Calculated properties

Calculations on tetragonal Fe$_{2}$Pd$_{5}$Ni$_{2}$Si in P4/mmm with LDA yield a mean density of states in a window of roughly ±0.2 eV centred on E$_{F}$ of 1.109 states/eV per atom, a spin polarization around the Fermi energy of -61.79 % and a maximum atom-resolved spin moment of 2.746 μ_B. Calculations on cubic FrKLuAgCl$_{6}$ in F$\bar{4}$3m with TM yield a lowest photon energy hν with α ≥ 10 μm⁻¹ of 4.591 eV, a spectral reflectance at 589 nm of 9.577 %, a real refractive index (589 nm) of 1.896, an extinction coefficient k at 589 nm of 0.000, a real refractive index (193 nm) of 2.222 and an extinction coefficient k at 193 nm of 1.161. With HSE06, we obtain for monoclinic Mg$_{2}$Cd$_{4}$Se$_{2}$S$_{3}$Te in Cm a calculated band-gap energy of 1.82 eV. Calculations on triclinic Mg$_{4}$TiSnO$_{8}$ in P$\bar{1}$ (-0.5% biaxial strain in the (001) plane) with PET-OMat-S (machine-learned potential) yield a strain energy of 0.448 meV/atom and an average in-plane stress (σ$_{xx}$ + σ$_{yy}$)/2 (tensile > 0) of -1.193 GPa. With MACE-MPA-0 (machine-learned potential), we obtain for monoclinic Ta$_{2}$Ni$_{2}$Zn$_{3}$ in C2/m a Hill-averaged shear modulus G$_{H}$ of 60.15 GPa, a Hill-averaged Young's modulus of 157.4 GPa, a Hill-averaged Poisson ratio of 0.308, a longitudinal acoustic velocity (polycrystalline average) of 4.399 km s⁻¹, a shear sound speed (polycrystalline) of 2.316 km s⁻¹ and a Debye temperature Θ$_{D}$ from the average sound velocity of 317.7 K. Calculations on cubic SrMoS$_{3}$ in Pm$\bar{3}$m (at 4.5 GPa) with r²SCAN yield a mean density of states in a window of roughly ±0.2 eV centred on E$_{F}$ of 0.468 states/eV per atom. Calculations on ScB6As7 in R3 (on the lattice of AlB6As7) with HSE06 yield a calculated smallest direct gap of 2.328 eV. Calculations on tetragonal Ni$_{5}$PdIn$_{2}$ in I4/mmm with SevenNet-l3i5 (machine-learned potential) yield a Hill-averaged shear modulus G$_{H}$ of 51.91 GPa, a Hill-averaged Young's modulus of 138.4 GPa, an elastic stiffness coefficient c$_{11}$ of 222.9 GPa, an elastic stiffness coefficient c$_{12}$ of 84.33 GPa, an elastic stiffness coefficient c$_{13}$ of 115.3 GPa and an elastic stiffness coefficient c$_{33}$ of 173.6 GPa.